Calculated properties

r2SCAN+SOC predicts that the CaZnGa₃ (100) surface (I4mm) (6.2 Å thin film) has a surface energy σ of 0.93 J/m².

MS1 predicts that the (100) surface of La2GeS5 (Pbam) (11.6 Å film) has a vacuum work function of 5.56 eV.

DFT (LDA) gives substitutional arsenic on the selenium site (As_{Se}) (next to 4 Zn) in MgZn₂SSe₂ (Imm2) (1 out of 10) a total spin magnetic moment of the cell of 0.926 Bohr magnetons and a maximum local spin moment of 0.346 Bohr magnetons.

r2SCAN+rVV10 predicts that substitutional aluminum on the tin site (Al_{Sn}) in Pb₅SnS₅Te (P3m1) (1 out of 4) has a calculated energy gap between occupied and unoccupied states of 0.000 eV.

DFT-PBEsol gives substitutional nickel on the iridium site (Ni_{Ir}) in CuAu-type NbIr (1 out of 16) an energy of substitution of 0.71 eV.

DFT-PBEsol gives B substituting for C in Hf2TlC (P63/mmc) (1 in 8) an energy of substitution of 1.12 eV.

MACE-MPA-0+D3(BJ) (machine-learned potential) predicts that a neutral gallium-on-indium antisite defect (Ga_{In}) (site 1 of 4) in In₄Ga₄Se₇Te (Pm) (32 atoms per supercell, pure elements as reference) has an E_f of -0.19 eV.

DFT (r2SCAN) predicts that NiAu₃As₈ (R3̄) has a density of states within about 0.4 eV of the Fermi energy of 0.409 states/eV per atom.

DFT-PBEsol predicts that a neutral aluminum vacancy defect (Vac_{Al}) (next to 2 As and 2 P) in In₃Al₂P₃As₂ (Imm2) (30-site supercell) has a calculated largest spacing between adjacent energy levels near the Fermi level of 0.540 eV and a calculated energy gap between occupied and unoccupied states of 0.000 eV.

hybrid DFT (HSE06) gives a (101)-cut slab of Mn₂Co₄Ga₂C (film thickness ~8 Å, plane indexed on the ordered lattice, Rh replacing the outermost Co atoms) (remark: doubtful) a vacuum work function of 4.73 eV.

DFT (r2SCAN) gives Ca2AlSi (Amm2) a lattice parameter along the a axis of 4.130 Å, a unit cell dimension b of 4.501 Å, a unit cell dimension c of 11.20 Å, a density of 2.158 g/cc, an average distance from each atom to its closest neighbor of 2.853 Å and a smallest interatomic separation of 2.536 Å.

DD-r2SCANH+SOC predicts that a neutral sulfur-on-selenium antisite defect (S_{Se}) (next to 1 Hg and 3 Zn) in HgZn₂SSe₂ (P3m1) (24-site supercell) has a calculated largest spacing between adjacent energy levels near the Fermi level of 1.081 eV and a calculated energy gap between occupied and unoccupied states of 1.081 eV.

hybrid DFT (HSE06) predicts that a (101̄0)-cut slab of Cu₇Zn₂ (approximately 12 Å thick, with Ni on the outermost Cu sites) has a density of states within about 0.2 eV of the Fermi energy of 0.288 states/eV per atom.

vdW-DF-C09 predicts that a neutral zirconium-on-palladium antisite defect (Zr_{Pd}) in ZrIrPdAl (F4̄3m) (32 atoms per supercell, pure elements as reference) (remark: doubtful: it includes the strain energy of another functional's geometry) has an E_f of 1.10 eV.

DFT-PBEsol predicts that a (110)-cut slab of PtPdCu₂ (film thickness ~8 Å) has a density of states within about 0.2 eV of the Fermi energy of 1.488 states/eV per atom.

DFT-PBEsol gives the Mn₂Fe₃Pt₂Ni₃ (110) surface (P4mm) (7.3 Å thin film) (remark: not the ground state) a density of states within about 0.2 eV of the Fermi energy of 0.988 states/eV per atom, a DOS spin polarization near EF of -41.79 % and a maximum local spin moment of 4.134 Bohr magnetons.